[r²SCAN+rVV10] In₂O₃ glass, one H2 molecule (remark: not checked against measurements; a learned potential made the glass; for the intact gas, which may also react with the glass): solution energy at the lowest site (from the free gas, negative if bound, median over 5 cells) = 0.36 eV, solution energy at the lowest site with zero-point energy (from the free gas, negative if bound, median over 5 cells) = 0.52 eV
[r²SCAN on HSE06 geometries] α-quartz GeO2 (P3121), Hf on Ge's site next to P on Ge's site, charge 0, spin 1/2, about C1 symmetry, nucleus: O with 1 P at 1.53 Å and 1 Hf at 2.23 Å, 2.63 Å from the atom with the most spin (remark: this charge is never the stable one): quadrupole coupling eQVzz/h of ¹⁷O = -4.35 MHz, net spin on the atom (in its Voronoi cell) = 0.098 electrons
[PBE0-D3(BJ)/SMD//B3LYP-D4] H₂O₂/F⁻ oxidation of the Si-Si bond in the silicon cluster model SiH(OH)₂-SiH₃, in water, 3 extra waters included explicitly, relative to the preassociated etchant at 1 M, multistep oxidation path (remark: this method missed its lab check): Gibbs energy barrier at 25 °C (largest rise from the reactants or any minimum reached first) = 58.8 kJ/mol, log10 of the Eyring rate per bond in s⁻¹ (25 °C, 1 mol/L of preassociated etchant) = 2.5
[DFT (LDA)] AbbA BccB → AbbA CaaC sliding transition in GaSe-type In₂SSe bilayers with Se faces at the interface (S-In-In-Se below, Se-In-In-S above), site order: bottom to top, uppercase = anion (remark: not checked against measurements): lattice constant (fixed at the lone layer's) = 3.877 Å, change in the electrostatic potential step (vacuum above minus below) = 43.1 mV, switchable 2D polarization (half the magnitude of the change in the vertical dipole per area) = 0.191 pC/m, sliding barrier = 18.55 meV per unit cell, sliding barrier per area = 1.425 meV/Å², peak interlayer shear stress = 325 MPa
[LAK on r²SCAN geometries] amorphous In-Ga-Zn oxide (In:Ga:Zn = 1:3:6), O atom (bonded to 1 Ga and 3 Zn at 1.84 to 2.14 Å), defect-free, quenched sample 7 (remark: such values missed their lab check; a learned potential made the glass): quadrupole coupling C_Q of ¹⁷O = -2.14 MHz
[harmonic transition-state theory on RPBE//rev-vdW-DF2] the reaction Sc(Me-amd)Cp2* → Sc(cyclo[CCHCHCHCH])(Me-amd)(Cp)* + H* on Al/Sc-terminated Al3Sc(111) precovered with 15.3 Al per nm², 2.03 nm² cell, Me-amd: N,N'-dimethylacetamidinate (remark: the surface itself rearranges; the layer rearranges into a higher form than its reference, and a lower one may exist; the barrier may be too low, as DFT didn't follow the whole path; only an estimate, as no saddle converged; may be too fast, as any rise to the separated fragments isn't counted; the reactant is unbound in this method, so this means little): log10 of the forward rate constant in s⁻¹ (200 °C) = 0.8, log10 of the forward rate constant in s⁻¹ (300 °C) = 2.7, log10 of the forward rate constant in s⁻¹ (400 °C) = 3.9
[PBEsol on HSE06 geometries] wurtzite AlN (P63mc), Cr on Al's site, charge +2, spin 1/2, about Cs symmetry, nucleus: N with 1 Cr at 1.81 Å and 3 Al at 1.97 to 1.98 Å, 1.81 Å from the atom with the most spin: isotropic ¹⁴N hyperfine coupling a = -3.26 MHz, axial ¹⁴N hyperfine coupling b (A∥ = a + 2b) = 2.43 MHz, quadrupole coupling eQVzz/h of ¹⁴N = -0.81 MHz, net spin on the atom (in its Voronoi cell) = 0.011 electrons
[RPBE//rev-vdW-DF2] the reaction Rh(MeCp)(chd)* → Rh(cyclo[CH2CHCHCHCHCH])(MeCp)* + H* on Rh(211) precovered with 7.9 O per nm², 1.78 nm² cell, chd: 1,3-cyclohexadiene (remark: the surface itself rearranges; the layer rearranges into a higher form than its reference, and a lower one may exist): energy of the transition state relative to the gas-phase reactant = 3.77 eV
[harmonic transition-state theory on optB88-vdW//rev-vdW-DF2] the reaction AlH3* + CuI* → AlH3I* + Cu* on Al/Cu-terminated θ-CuAl2(101) (remark: the same calculation in rev-vdW-DF2 missed its lab check on barriers; further bonds break past the saddle): log10 of the forward rate constant in s⁻¹ (200 °C, per site at unit coverages) = 9.3, log10 of the forward rate constant in s⁻¹ (300 °C, per site at unit coverages) = 9.9, log10 of the forward rate constant in s⁻¹ (400 °C, per site at unit coverages) = 10.2, log10 of the backward rate constant in s⁻¹ (300 °C, per site at unit coverages) = 11.6
[rev-vdW-DF2] hydroxylated α-cristobalite SiO₂(101) (single silanols, 4.9 OH/nm²), band of the symmetric N-C stretch of CH3 bonded to N (mixed with the torsion of OH bonded to Si; the lower in wavenumber of 2 such; one mode per cell) at the reacting site after the step O-SiMe3* + SiH(NMe2)3 → O-SiH(NMe2)2* + SiMe3(NMe2) (earlier: SiMe3(NMe2) binds at O-H and loses NMe2 as HNMe2), A_cell = 1.6 nm² (remark: the product may have lower forms): mean length of the stretching bonds = 1.472 Å
[r²SCAN on HSE06 geometries] monoclinic hafnium oxide (No. 14), F substitutional on O adjacent to a Mg substitutional on Hf (FO–MgHf), charge 0, spin 1/2, on the O site with 3 Hf at a mean 2.08 Å, about C1 symmetry, nucleus: F with 1 Mg at 2.07 Å and 2 Hf at 2.14 to 2.23 Å, part of the defect, 2.72 Å from the atom with the most spin (remark: this charge is never the stable one; in a test radical the isotropic part was over 25% off the all-electron value): isotropic ¹⁹F hyperfine coupling a = 3.23 MHz, axial ¹⁹F hyperfine coupling b (A∥ = a + 2b) = 6.84 MHz
[r²SCAN+rVV10] clean Si0.5Ge0.5(001)-2×1, gain peak (mostly the Si-H stretch of SiH3 bonded to Si; the lower in wavenumber of 2 such) in the infrared difference spectrum (after less before, reacting groups only, field normal to the surface, 20 cm-1 line width) of the step Si2H6(g) → Si2H5* + H* (at the two atoms of one dimer (bare Si and bare Si)), 2.5 nm² cell (remark: not checked against measurements; the product may have lower forms): infrared intensity gained (per cell, as that of one line of the same height) = 22 km/mol
[DFT-HSE06] As on Se's site in free-standing monolayer 1T-HfSe2 (remark: such values missed their lab check): transition level above valence band (+1/-1) = 0.30 eV, transition level below conduction band (+1/-1) = 1.06 eV, transition level relative to the vacuum level (+1/-1) = -5.84 eV
[r²SCAN-D4/SMD//B3LYP-D4] cleavage of the Si–N bond in the cluster model Si(OSiH₃)(NH₂)₂–NHSiH₃ of silicon oxynitride by HF with HCl in water, extra explicit H2O: 3, etchant: 1 mol/L, preassociated, mechanism: associative (remark: this method missed its lab check): Gibbs energy of the third intermediate relative to the separated reactants (adduct, 25 °C) = -126.9 kJ/mol, Gibbs energy of the fourth transition state relative to the separated reactants (Si-N breaks, 25 °C) = -99.7 kJ/mol, Gibbs energy of the product complex relative to the separated reactants (25 °C) = -125.9 kJ/mol
[DFT-r2SCAN] tungsten (W) (No. 223), interstitial P atom (Pᵢ), P at its preferred site, with 5 W in its coordination shell: Bader charge of P = -1.02 e, Bader volume of P = 13.1 Å³
[PBEsol on r²SCAN geometries] diniobium nitride (Nb₂N) (No. 162), Mn substitutional on N (MnN), most stable of the symmetry-inequivalent sites, chemical-potential limits from the pure elements or the onset of spontaneous vacancies, other compounds neglected (remark: not checked against measurements): solution energy (Nb-rich, Mn from bulk Mn) = 3.37 eV, solution energy (N-rich, Mn from bulk Mn) = 6.59 eV